[PET-OMat-S (machine-learned potential)] CsRbLu₂Se₄ (cesium rubidium lutetium selenide) (space group C2/m): B0 = 36 GPa
[GGA-PBEsol] WC-type NbN(11-20) surface, 8.8 Å slab: workfunction = 4.16 eV; vs observed: NbN (phase not stated): work function = 3.92 eV
[SevenNet-0 (machine-learned potential)] intermetallic IrNiCuAl₃ (space group P4mm) (remark: doubtful: it relaxed to a cell whose proportions differ from the given one's by over 8%): Hill shear modulus = 23.59 GPa, Hill-averaged Young's modulus = 67.19 GPa, stiffness matrix element C11 = 159.6 GPa, stiffness matrix element C12 = 143.8 GPa, stiffness matrix element C13 = 136.6 GPa, stiffness matrix element C33 = 175.2 GPa
[LDA] ordered Hf₀.₂₅Zr₀.₇₅O₂ (space group Amm2), neutral missing Zr atom (VZr) (site 2 of 2), relative to the pure elements, supercell of 24 atoms (remark: doubtful: it includes the strain energy of another functional's geometry): formation enthalpy = 17.45 eV
[GGA-PBEsol] C2 N3 Zr5(100) surface (space group C2/m), 3.6 Å slab: calculated electronic band gap = 0.00 eV
[GGA-PBEsol] ordered Ba₀.₅Sr₀.₅Si₂ (space group C222₁): average volume per atom = 23.7 Å³ per atom
[GGA-PBEsol] Ge1 Mg3 N6 Si2 (space group P31m) (remark: doubtful): orientationally averaged electronic relative permittivity εr,∞ = 5.214
[GGA-PBE] Ge2 N8 Si1 Sn3 (space group Pm) (remark: doubtful: it includes the strain energy of another functional's geometry): formation energy referenced to the Pm phases of GeSi₂N₄ and GeSn₂N₄ = 44.31 meV atom⁻¹
[PBE+D3(BJ)] P-AuBr (remark: doubtful): average distance from each atom to its closest neighbor = 2.485 Å
[GGA-PBE] Al1 C1 In1 Te1(11-20) surface (space group R3m), 3.9 Å slab: calculated Eg^dir = 1.539 eV
[HSE06@PBE] SnO₂ (tin oxide) (space group P3₂21), (0001) slab, 8.5 Å slab: E_vac − E_VBM = 8.91 eV; vs observed: SnO2 (P42/mnm): ionisation energy = 7.9 eV
[GGA-PBE] ordered Ta₀.₅Nb₀.₅Ru(110) surface (space group P4/mmm), 4.3 Å slab: workfunction = 4.34 eV